First-principles data

low-density amorphous InGaZnO4 (5.53 g/cm³), O atom (bonded to 2 In and 2 Ga; 2.81 Å from the defect) at an O vacancy (charge 0; the missing O was bonded to 3 In and 1 Ga; nearest metals In at 1.7 Å, Ga at 1.8 Å, In at 2.4 Å, In at 2.6 Å and Zn at 3.3 Å); r2SCAN (remark: not checked against measurements; a learned potential made the glass; with the core hole its sign may differ); O 1s binding energy shift without final-state effects, relative to the O average in the defect-free film: 0.49 eV; ΔE_B(O 1s, initial state) with respect to the same site in the defect-free cell: 0.12 eV